First-principles data

1. reaction Ru(cyclo[C(CH(CH3)2)CHCHC(CH2)CHCH])* → Ru* + cyclo[C(CH(CH3)2)CHCHC(CH2)CHCH]* on Ru(0001): harmonic transition-state theory on r2SCAN+rVV10//rev-vdW-DF2 (remark: the same calculation in rev-vdW-DF2 missed its lab check on barriers) log10 k_fwd (s⁻¹) at 200 °C 8.9, log10 k_fwd (s⁻¹) at 300 °C 9.6, log10 k_fwd (s⁻¹) at 400 °C 10.0, log10 of the reverse reaction rate per site in s⁻¹ at unit coverages and 300 °C 6.5
2. elementary step MoO2Cl2* → MoO2Cl* + Cl* on Cl-covered Mo(110) with 5.3 preadsorbed Cl atoms per nm², surface cell area 1.12 nm²: harmonic transition-state theory on RPBE//rev-vdW-DF2 (remark: the layer rearranges into a higher form than its reference, and a lower one may exist; an adsorbed state may be short-lived; it may split as it lands; may be too fast, as any rise to the separated fragments isn't counted) log10 k_fwd (s⁻¹) at 200 °C 10.8, log10 k_fwd (s⁻¹) at 300 °C 11.2, log10 k_fwd (s⁻¹) at 400 °C 11.4